Simulation summary

When CoSi$_{2}$ (cobalt disilicide) (P6/mmm, #191) (external pressure of 4 GPa) is calculated with GFN1-xTB (tight binding), the ΔH relative to P$\bar{3}$m1 is 291.9 meV per atom.